formula, space group, method, result
Y2CuAu4Al3, "P-4m2, #115", DFT (r2SCAN), density of states at the Fermi energy including spin-orbit interaction 0.55 per eV per atom
Sr3Ca2Al5Sn, "P-6m2, #187", DFT (r2SCAN), calculated band-gap energy 0.00 eV
Y2Ni4Ge3Si, P-4m2, DFT (r2SCAN), number of 4p electrons per germanium atom in filled states 3.1; barycentre of the filled part of the Ge 4p band referenced to the Fermi energy -3.55 eV; number of 3p electrons per silicon atom in filled states 2.9; barycentre of the filled part of the Si 3p band referenced to the Fermi energy -3.90 eV
KIn4I5, I4/m, r2SCAN+rVV10, EFG tensor eigenvalue Vzz for K -0.085 ×10²¹ V/m²; electric field gradient asymmetry η at the potassium nucleus 0.00; K NQCC (absolute value) 0.123 MHz; highest ν_NQR(K) 0.062 MHz; EFG tensor eigenvalue Vzz for In 0.54 ×10²¹ V/m²; electric field gradient asymmetry η at the indium nucleus 0.29